Compound; Space group; System; Theory; Remark; Result
WTiAg2O6; R3, no. 146; -; PET-OMAD-S (machine-learned potential); -; minimum optical phonon frequency ω_min at the Γ point (imaginary modes negative) 72.07 1/cm
HfNb2N3; C2/m; -; PBE; -; density of states within about 0.4 eV of the Fermi energy 0.315 states/eV per atom
PbAl7; P4/mmm; -; BLYP; without LO-TO splitting; top zone-centre optical mode 259 1/cm
ordered Hf0.5Zr1.5CN; Pmm2, no. 25; -; PET-OMat-S (machine-learned potential); -; ΔEf -1.43 eV per atom
PbSnO2; -; sheet; GLLB-SC; -; hole effective mass mh* harmonically averaged over directions 4.535 m_e
TiFe2PbO6; R3, no. 146; -; PBE0; -; "computed direct gap Eg,dir 3.291 eV; largest single-site spin moment (m_max) 4.130 Bohr magnetons"
Zr4V4W3Re; C2/m; +2% uniaxial strain along [100], other dimensions held; PET-OMat-S (machine-learned potential); -; "elastic strain energy 4.598 meV per atom; applied uniaxial stress (σ > 0 for tension) 4.191 GPa"
Ga3AlN4; Cm; -; r2SCAN; -; ΔEf -0.89 eV per atom